Compound & Space group & Case & Functional & Remark & Result \\
\hline
proton dissociation step [Ru(NH3)4(H2O)2]^2+ <=> [Ru(NH3)4(OH)(H2O)]^+ + H^+ in water & - & - & ωB97M-V/SMD//B3LYP-D4 with 12 explicit outer waters plus a DLPNO-CCSD(T) correction found without them & the same calculation in ωB97M-V/SMD missed its lab check; the method's mean absolute error on like measurements is 1.9 log units & dissociation constant (pKa, 25 °C) 9.3 \\
gaseous SnCl3(SMe) & - & name: trichloro(methanethiolato)tin & ωB97M-V//ωB97X-D3(BJ) & not checked against measurements & ionization energy without geometry relaxation 9.85 eV; adiabatic IP 9.36 eV; vertical electron affinity (VEA) 0.82 eV; adiabatic electron affinity (AEA) 2.11 eV; VDE (anion) 3.44 eV \\
iPrOH adsorbed on bare AlN(10-10) & - & molecular adsorption, coverage 1.08 nm⁻² & r2SCAN+rVV10 & at best metastable, as a reacted form is lower in r2SCAN+rVV10 & adsorbate net charge from Bader analysis -0.06 e; VL shift upon adsorption -1.21 eV \\
Mo & Im-3m & slip by 1/2[1-11] on (110), under 3% compressive strain along the plane's normal, counting the work against that constant stress & LDA on r2SCAN geometries & not checked against measurements & unstable stacking fault energy γ_usf with relaxation only normal to the slip plane 1711 mJ/m² \\
α-cristobalite SiO2(101) with 4.9 single silanols per nm² & - & etch step (*O)TiF3 + HF(g) + H2O(g) → *OH + H2O(g) + TiF4(g) (HF breaking the last Ti-O back bond, with H2O as the proton's relay; once the site has reacted with 2 HF; Ti in place of the reacting Si atom; the site also has a dative bond to *OH), 1.63 nm² cell & r2SCAN+rVV10 & this method missed its lab check on barriers; a higher saddle may lie on the way; the saddle covers only a later part of the step; the saddle covers only part of the step & reverse barrier from the adsorbed products 0.65 eV \\
β-Si3N4 & P63/m & Si on N's site next to a vacancy of N, on the N site with 3 Si neighbours at a mean 1.73 Å and the N site with 3 Si neighbours at a mean 1.74 Å, net spin 0 μB at charge +2 and 1 μB at charge +1, in a metastable form at charge +1 & DD-r2SCAN & such values missed their lab check & Eem for electron capture at q = +2 (vertical, if radiative) 2.63 eV; vertical photoionization energy for electron emission from charge state +1 4.59 eV; vertical optical emission energy, defect to valence band, charge +1 before capture 2.36 eV; vertical excitation energy from the VBM to the defect level, initial charge state +2 4.32 eV \\
orthorhombic TiSi2 & Fddd & C54-type structure, setting with b < a < c, sheared along [110] on the (001) plane, remaining stresses relaxed to zero & r²SCAN & - & interatomic distance of the Si-Si neighbours stretched most by the load at 0% strain in shear 2.519 Å; interatomic distance of the Si-Si neighbours stretched most by the load at 1.4% strain in shear 2.528 Å; interatomic distance of the Si-Si neighbours stretched most by the load at 3.5% strain in shear 2.542 Å; interatomic distance of the Si-Si neighbours stretched most by the load at 7% strain in shear 2.571 Å; interatomic distance of the Si-Si neighbours stretched most by the load at 10.5% strain in shear 2.609 Å; interatomic distance of the Si-Si neighbours stretched most by the load at 14% strain in shear 2.663 Å \\
cubic AlAg2Li & Fm-3m & monocrystalline with (111) top facet, current flow in the plane of that facet and normal to [10-1], zero surface specularity & r2SCAN + a Boltzmann size-effect model & not checked against measurements; its bulk resistivity comes from a calculation that missed its lab check & ρ(295 K) of a square wire, w = h = 5 nm 21.1 μΩ·cm; ρ(295 K) of a square wire, w = h = 10 nm 12.9 μΩ·cm; ρ(295 K) of a square wire, w = h = 20 nm 8.75 μΩ·cm \\